Simulation summary

CsPb2PuO6 (R3); r²SCAN; electron density-of-states effective mass 16 m_0; CB effective density of states at 300 K 1.6e+21 per cm³; energy offset of the next same-spin conduction band 0.00 eV; hole mass 1.8 m_0; DOS effective mass m*$_{DOS}$ (holes) 6.9 m_0; valence-band effective DOS at 300 K 4.6e+20 per cm³
Ta$_6$VPd (I4/mmm); r²SCAN; DOS at the Fermi level (SOC included) 0.75 per eV per atom
Ag$_2$GeO$_3$ (Cmc2$_1$); r²SCAN; G-modulus 22.4 GPa; Young's modulus of elasticity 61.3 GPa; Poisson coefficient 0.37; theoretical density 6.52 g/cm³; bulk modulus 75.5 GPa; universal anisotropy index A^U 1.3
EuNi$_2$As$_2$ (I4/mmm); r²SCAN; maximum ρλ over the transport axes 14.6 ×10⁻¹⁶ Ω m²
UO$_2$(IO$_3$)$_2$ (P2$_1$/c); r²SCAN; shortest I–O bond length 1.79 Å; shortest U–O bond length 1.79 Å
ordered Ba$_{0.5}$Ca$_{0.5}$Zn (Amm2); r²SCAN; spectral width of the hyperbolic regime 0.00 eV; interband ε$_2$ averaged over 800–2500 nm 33
RhIrP6 (C2/m); r²SCAN; ε$_2$^inter(3 eV) 14; ε$_2$^inter(5 eV) 17
chalcopyrite BeSnP$_2$; r²SCAN; electric field gradient (EFG) V$_{zz}$ at phosphorus nuclei -8.13 ×10²¹ V/m²; asymmetry parameter η of the P EFG tensor 0.48
Sm$_3$Ru$_2$Ge$_4$ (C2/m); r²SCAN; elastic modulus c$_{11}$ 149 GPa; elastic modulus c$_{12}$ 88.1 GPa; elastic modulus c$_{13}$ 53.4 GPa; elastic modulus c$_{22}$ 182 GPa; elastic modulus c$_{23}$ 59.0 GPa; elastic modulus c$_{33}$ 215 GPa
Ba$_2$HoInSe$_5$ (Cmc2$_1$); r2SCAN+rVV10; mean Ba Bader volume 26.9 Å^3; mean Ho Bader volume 16.3 Å^3; mean In Bader volume 19.9 Å^3; mean Se Bader volume 35.2 Å^3
CaGeP (P4/nmm); r²SCAN; bare Drude plasma energy 4.41 eV; minimum Drude plasma frequency over polarization directions 2.42 eV; energy of the lowest plasmon mode 1.40 eV; transparency window width above the plasmon energy 0.00 eV; total solar absorptance of an opaque surface 54 %; visible light transmittance of a 10 nm film 35 %
D024 ThPd$_3$; r²SCAN; maximum ρλ over the transport axes 34.3 ×10⁻¹⁶ Ω m²